Simulation summary

[GGA-PBEsol] HfTi3CN (Amm2), neutral Ti vacancy (next to 1 C and 2 N), 24-atom cell, from the pure elements: defect formation energy = 4.21 eV
[DFT-LDA] Ge2SSe, neutral Ge vacancy (next to 2 S and 1 Se) in a sheet, 36-atom cell, from the pure elements (remark: doubtful: it includes the strain energy of another functional's geometry): defect formation energy = 0.93 eV